Within r²SCAN+rVV10, fluorinated m-ZrO$_{2}$(001) [7.5 bridging F nm⁻², 1.9 O nm⁻² → 2 F each] (1.07 nm² surface cell) (remark: a rebuilt layer, which a real surface needn't reach) is found to have a number of broken back bonds in the cell of 2.
initially bare In0.5Ga0.5As(110), after adsorbing 8.2 Cl per nm² (1.46 nm² cell) was studied in r²SCAN+rVV10 (remark: a rebuilt layer, which a real surface needn't reach; the alloy is an ordered stand-in), where its number of broken back bonds in the cell equals 13.